Computed values

* Ag3NbSe2Te2 (Cmm2, No. 35), temp. 300 K: r2SCAN+rVV10 cubic forces at classical thermal displacements percent of harmonic 21, four phonon percent of heat carrying phonons scattering 30, tunnelling percent of conductivity 2
* half-Heusler NbRhSn, temp. 300 K: r2SCAN meta-GGA cubic forces at classical thermal displacements percent of harmonic 13, four phonon percent of heat carrying phonons scattering 4, tunnelling percent of conductivity 0.00
* OSeZr (P213, No. 198), temp. 300 K: r2SCAN meta-GGA cubic forces at classical thermal displacements percent of harmonic 14, four phonon percent of heat carrying phonons scattering 3, tunnelling percent of conductivity 2
* K4Y3SbSe8 (R-3m), at 300 K: r2SCAN+rVV10 cubic forces at classical thermal displacements percent of harmonic 19, four phonon percent of heat carrying phonons scattering 11
* BaSrHfZrO6 (P21), at 300 K: r2SCAN meta-GGA cubic forces at classical thermal displacements percent of harmonic 14, four phonon percent of heat carrying phonons scattering 20, tunnelling percent of conductivity 33
* Na2CaP2O7 (P-1), at 300 K: r2SCAN meta-GGA cubic forces at classical thermal displacements percent of harmonic 14, four phonon percent of heat carrying phonons scattering 22, tunnelling percent of conductivity 36
* BiNSr3 (P63/mmc, No. 194), temp. 600 K: r2SCAN+rVV10 cubic forces at classical thermal displacements percent of harmonic 22, four phonon percent of heat carrying phonons scattering 22, tunnelling percent of conductivity 11
* BaO5PtY2 (P4/mbm, No. 127), temp. 300 K: r2SCAN meta-GGA cubic forces at classical thermal displacements percent of harmonic 15, four phonon percent of heat carrying phonons scattering 10, tunnelling percent of conductivity 16